compound, symmetry, system, functional, remark, result
one iodine atom incorporated on the aluminum sublattice of RhAl at 2.2 Å below the Al/Rh-terminated (110) face, -, -, rev-vdW-DF2, -, z(I) − z(top atoms of clean surface) -1.95 Å; off-site displacement of I 0.24 Å; shortest I–Rh distance 2.50 Å; Bader effective charge of I 0.24 e; maximum host-atom displacement 0.34 Å
a-InGaZnO4, -, "Ga atom (bonded to 4 O; 2.30 Å from the defect) at an O vacancy holding two H (charge +2; as one H on metal and a hydroxyl; the missing O was bonded to 3 In; nearest metals In at 2.0 Å, In at 2.1 Å, In at 2.3 Å, Zn at 3.1 Å and In at 3.2 Å)", LAK on r2SCAN geometries, such values missed their lab check; a learned potential made the glass, ⁷¹Ga quadrupolar coupling constant C_Q 16.6 MHz
"reconstruction of the F-bearing fluorinated (-111) facet of m-ZrO2, after HF adsorption (0.8 molecules nm⁻²)", -, 1.33 nm² cell, r2SCAN+rVV10, "a rebuilt layer, which a real surface needn't reach", "change in vacuum level on surface modification, aligned to the potential in the slab interior 0.04 eV"
clean (110) surface of NiAl, -, "surface Al atom (bonded to 6 Ni and 2 Al, and to Cl of the adsorbate; 0.2 Å above the adsorbate-free surface's top heavy atom; one of 4 alike) beside intact adsorbed MoCl5, coverage 1.08 per nm²", PBEsol ΔSCF on r2SCAN+rVV10 geometries, "its lab check passed, but had no case like this; may be in another magnetic state; its calibration, in a metal, may not carry over", Al 2p3/2 XPS peak position on a Fermi-referenced binding-energy scale calibrated with one measured line 72.43 eV
adatom of Cl on free-standing pentagonal monolayer PdS2, -, -, rev-vdW-DF2, -, thermodynamically stable charge state with the Fermi level at mid-gap 0.00 e
aqueous [TaO(C2H4NO2)(OH)2(H2O)], -, "distorted octahedral, singlet, ligand bound by 1 amine N and 1 carboxyl O; ligand, in any protonation state: glycinate", ωB97M-V/SMD//B3LYP-D4 with no outer waters, -, IAO partial charge of Ta 1.88 e; intrinsic atomic orbital charge on the glycinate ligand -0.39 e; IAO charge on the water ligand 0.14 e; q_IAO(O_oxo) -0.78 e; mean q_IAO per OH ligand -0.42 e; net atomic charge of the most positive H from IAO population analysis 0.435 e
"stepped silicon (001)-(2×1) surface, rebonded SB edge structure, all other surface sites capped by H", -, "reaction Al(CH3)3(g) → Al(CH3)2* + CH3* (dissociative adsorption) at two neighbouring rebonded atoms at a step's foot (bare Si and bare Si), 4.73 nm² cell", HSE06-D3(BJ)//r2SCAN+rVV10, not checked against measurements, "energy of adsorption before reaction, with negative values for bound states -0.99 eV; overall reaction energy, from the separated reactants to the product -2.95 eV"
surface reaction CH3CH2CH3* → CH3CH2CH2* + H* on the Si-terminated MnP-type RhSi(011) surface (axes b < a < c), -, -, harmonic transition-state theory on rev-vdW-DF2, this method missed its lab check on barriers, "log10 of the forward rate coefficient in s⁻¹ at 200 °C 0.7; log10 of the forward rate coefficient in s⁻¹ at 300 °C 2.6; log10 of the forward rate coefficient in s⁻¹ at 400 °C 3.9; 300 °C reverse rate constant per site at unit coverages, log10(k/s⁻¹) 1.1; log10 of the reactive sticking coefficient at 300 °C -9.5"
rhombohedral LiNbO3, R3c, lithium-site chromium, r2SCAN, -, "closest chromium–oxygen distance, charge state +5 1.69 Å; Cr dopant offset from the lattice site at q = +5 0.05 Å; closest chromium–oxygen distance, charge state +4 1.69 Å; Cr dopant offset from the lattice site at q = +4 0.12 Å; closest chromium–oxygen distance, charge state +3 1.80 Å; Cr dopant offset from the lattice site at q = +3 0.16 Å"
beryllium-doped GaAs (F-43m) with a dopant concentration of 3.4×10²⁰ atoms/cm³ (1.56% of the gallium replaced), -, "periodic array of neutral dopants, at the undoped r2SCAN lattice", r2SCAN, the same calculation in HSE06 missed its lab check, relative change in the optical effective mass due to spin-orbit coupling for the undoped host at the same hole density in the rigid-band approximation 23 %
monoclinic HfO2, -, "hafnium-site tantalum, charge -1, spin 1, about C1 symmetry, nucleus: O with 3 Hf at 2.12 to 2.21 Å and 1 Ta at 2.24 Å, 2.24 Å from the atom with the most spin", HSE06, -, isotropic hyperfine interaction with the oxygen-17 nucleus 2.08 MHz; anisotropic part b of the ¹⁷O hyperfine interaction (A∥ = a_iso + 2b) 1.19 MHz; eQV_zz/h at the ¹⁷O nucleus -1.22 MHz; asymmetry parameter η 0.42; net spin within the atom's Voronoi cell 0.054 electrons; PAW-sphere s spin population of the atom -0.001 electrons
gas-phase reaction Hf(NMe2)3(dmp) → Hf(NMe2)3 + dmp, -, dmp: 3-dimethylaminopropyl, a collision-limit estimate on r2SCAN-D4//PBE0-D3(BJ), not checked against measurements, "log10(k∞,max/s⁻¹) at 200 °C -14.6; log10(k∞,max/s⁻¹) at 300 °C -8.2; log10(k∞,max/s⁻¹) at 400 °C -3.8"
reaction Ti(C6H6)* → Ti(cyclo[CCHCHCHCHCH])* + H* on Al-terminated Al3Ti(110), -, -, RPBE//rev-vdW-DF2, this method puts whole depositions too far uphill, ΔEr (each adsorbed species calculated separately) 0.98 eV
wurtzite GaN with Gd on 16.7% of the cation sites, -, "(0001) film at -2% biaxial strain, one quasi-random Ga40Gd8N48 cell, uniform polarization reversal through the layered hexagonal structure", HSE06 on r2SCAN+rVV10 geometries, not checked against measurements, switching barrier Eb 522.9 meV per formula unit
beta-Si3N4, -, "silicon-site manganese, charge 0, spin 3/2, about Cs symmetry, nucleus: Si with 4 N at 1.69 to 1.74 Å, 2.97 Å from the atom with the most spin, mean of 2 alike", HSE06, -, net spin within the atom's Voronoi cell 0.017 electrons; PAW-sphere s spin population of the atom 0.002 electrons; p-orbital spin population in the atom's PAW sphere 0.006 electrons; atomic d spin population ρd (PAW sphere) 0.005 electrons
OH-terminated α-cristobalite SiO2(101) with 4.9 single Si-OH groups per nm², -, "cell's unreacted O-H bonds (6, held in place) around the step O-SiH3* + H2O → O-SiH2(OH)* + H2 (earlier: SiH3(NiPr2) binds at O-H and loses NiPr2 as HNiPr2), 1.6 nm² cell", PBEsol Born charges, "not checked against measurements; the product may have lower forms; rough, from few k-points", total IR absorption intensity of these bonds' stretches in the step's product state (E-field along the surface normal) 41 km/mol
hydroxyl-bearing (111) face of In2O3 (bixbyite structure) with 3.4 OH per nm² in bridging sites, -, "band of the bend of OH bonded to three In (the lower in wavenumber of 2 such; 3 modes per cell) at the reacting site before the step O-H* + HfCl4 → O-HfCl3* + HCl, 1.8 nm² cell", PBEsol, not checked against measurements, surface-normal component of the infrared intensity per cell 4.9 km/mol
YRhB4, Pbam, "r2SCAN structure, axes c < a < b", HSE06 + Boltzmann transport with a constant mean free path, the same calculation in r2SCAN missed its lab check; the mean Hall coefficient's sign depends on the scattering that is assumed, low-field ordinary Hall constant at 295 K for a field applied along the a direction (positive if hole-like) -5.36 ×10⁻¹⁰ m³/C; low-field ordinary Hall constant at 295 K for a field applied along the b direction (positive if hole-like) 3.43 ×10⁻¹⁰ m³/C; low-field ordinary Hall coefficient RH at 295 K for B ∥ c -6.86 ×10⁻¹⁰ m³/C; directional mean of the ordinary Hall coefficient for ωcτ ≪ 1 at 295 K (RH < 0 for electrons) -2.93 ×10⁻¹⁰ m³/C
ZrCuSn, Pnma, "r2SCAN structure, axes b < a < c", r2SCAN with spin–orbit coupling, -, ballistic conductance per unit area across the (001) plane 0.268 ×10¹⁵ S/m²; ballistic conductance per unit area across the (100) plane 0.420 ×10¹⁵ S/m²; ballistic conductance per unit area across the (010) plane 0.294 ×10¹⁵ S/m²; ballistic conductance per unit area across the (110) plane 0.345 ×10¹⁵ S/m²; ballistic conductance per unit area across the (101) plane 0.393 ×10¹⁵ S/m²; ballistic conductance per unit area across the (011) plane 0.292 ×10¹⁵ S/m²
the gas-phase reaction SnH3(OMe) → SnH2 + MeOH, -, -, ωB97M(2)//PBE0-D3(BJ), not checked against measurements, 298 K reaction enthalpy 96.3 kJ/mol
the gas-phase reaction InEt2(hmds) + HF → InEtF(hmds) + C2H6, -, hmds: bis(trimethylsilyl)amido, r2SCAN-D4//PBE0-D3(BJ), not checked against measurements; the barrier from the reactants' complex may be much higher, one-step activation enthalpy at 298 K relative to the separated reactants -3.8 kJ/mol
polar orthorhombic (Pca21) ZrO2 with Sr on 3.12% of the cation sites and compensating vacancies on 1.56% of the O sites, -, "stress-free, one quasi-random Zr31SrO63 cell", r2SCAN+rVV10, -, mean qB(Sr) 1.59 e; mean qB(Zr) 2.69 e; mean qB(O) -1.35 e
sinoite (Si2N2O), -, "interstitial hydrogen, net spin 0 μB at charge +1 and 1 μB at charge 0", HSE06, a lower electronic state was found; one charge is never the lowest (negative U); one vibration describes it poorly; such values missed their lab check, "Huang–Rhys factor S for relaxation in charge state +1 from the geometry of charge state 0 16; energy of the effective phonon mode at charge +1, 1D configuration coordinate for the +1/0 transition 339 meV; energy of the effective phonon mode at charge 0, 1D configuration coordinate for the +1/0 transition 61 meV"
the aqueous cleavage of the Si-O bond of Si(CH2NH2)(OH)2-OSiH3 (a cluster model of a low-k film or a silane's monolayer) by acid hydrolysis with H3O⁺, -, "3 further explicit waters, etchant at 1 mol/L, associative path", r2SCAN-D4/SMD//B3LYP-D4, this method missed its lab check; the change with temperature is unreliable, log10 of the Eyring rate constant per bond (s⁻¹) at 80 °C and 1 M etchant 3.1; log10 of the Eyring rate constant per bond (s⁻¹) at 160 °C and 1 M etchant 4.7